DFT results

- Hg2Cu4SiGeS8 (Pm), +1% [100] uniaxial strain: DFT-HSE06 longest distance from Hg to its first shell of neighbours 2.594 Å, mean transverse strain -0.269 %